First-principles data

## NiYMg2(110) [Cmcm], 11.1 Å slab
TM results
remark: doubtful: it includes the strain energy of another functional's geometry
surface energy: 1.37 J/m²